NiAl4 in No. 152 by HSE06 -> calculated band gap 0.00 eV
LaSbO4 in I41/a by HSE06 -> calculated band gap 4.59 eV
C10H7F2NO3S in No. 2 by rVV10 -> calculated band gap 2.67 eV
Y3As2Bi in No. 164 by r2SCAN -> calculated band gap 0.00 eV
Co3Al4 in No. 139, under biaxial strain of -0.75% in the (001) plane by HSE06 -> calculated band gap 0.00 eV
C2H6O6 in P21/c, at 3 GPa by DD-RSH-CAM -> calculated band gap 8.43 eV
Ru3RhCo6 in No. 156, uniaxial strain ∥ [1-100]: +3% by HSE06 -> calculated band gap 0.00 eV
Ni3Cd in No. 139, in the Ni3Ga lattice by PBEsol -> calculated band gap 0.00 eV
Co2IrNi3Ga2 in No. 115, biaxially strained by +1.5% in the (001) plane, cell otherwise fixed by r2SCAN -> calculated band gap 0.00 eV
Mg2ZnO3 in No. 11 by HLE16 -> calculated band gap 4.18 eV
Co5Ni3Fe2 in No. 38, in the Co5Ni3Pt2 lattice by r2SCAN -> calculated band gap 0.00 eV
Sr2Cu2O5 in Pbam, +2.4% uniaxial strain along [100] by HSEsol (remark: doubtful) -> calculated band gap 0.50 eV
rock salt NaCl, under biaxial strain of +1.5% in the (110) plane by GW (G0W0@PBE) -> calculated band gap 7.91 eV; vs expt.: unstrained NaCl (NaCl type, Fm-3m): band gap = 8.5 eV
Ir4N in No. 221 by r2SCAN+SOC -> calculated band gap 0.00 eV
BaAs in P-6m2, on the lattice of BaSb by r2SCAN -> calculated band gap 0.33 eV
Ag6AsPS6 in No. 146, at 1.5 GPa by r2SCAN+D3(BJ) -> calculated band gap 1.17 eV
EuAgTeF in No. 129, uniaxial strain ∥ [110]: +1.5% by HSE06 -> calculated band gap 1.90 eV
LiSrH3 in Pm-3m, on the lattice of LiBaH3 by HSE06@PBE -> calculated band gap 2.76 eV
ZnMg4SeTe4 in No. 44 by HSE06 -> calculated band gap 2.69 eV
RbMgCrF6 in No. 149 by HSE06 -> calculated band gap 5.49 eV
SnPbSi4CGe5 in No. 146, under biaxial strain of +2.4% in the (0001) plane by HSE06 -> calculated band gap 0.00 eV
Y2Mn3CoGe4 in P-4m2 by PBEsol+DMFT -> calculated band gap 0.00 eV
CdFeC2O6 in No. 148, without spin polarization by HSE06 -> calculated band gap 3.76 eV
SrSnZr2O6 in R3, at 4 GPa by HSE06 -> calculated band gap 3.70 eV
Sr3NiBi2O9 in No. 164 by PBEsol -> calculated band gap 0.00 eV
Ge3Sn8C in No. 156, under biaxial strain of -1.5% in the (0001) plane by AM05 -> calculated band gap 0.00 eV
CsIn3 in I-4m2, -1.5% uniaxial strain along [001], other dimensions held by PBEsol (remark: doubtful: the gap is so narrow that the bands may be crossed or inverted) -> calculated band gap 0.08 eV
MnMoO4 in C2/c by PBEsol+DMFT (remark: not the ground state) -> calculated band gap 2.33 eV
Ti2NbSe3Te3 in No. 156 by r2SCAN+rVV10 -> calculated band gap 0.00 eV
Ta2PtAl3 in R-3m by TASK -> calculated band gap 0.00 eV
Hg5SSeTe3 in R3m, +1.6% biaxial strain in the (0001) plane by HSE06 -> calculated band gap 0.00 eV
Pd2CdAuZn in No. 63 by HSE12s -> calculated band gap 0.00 eV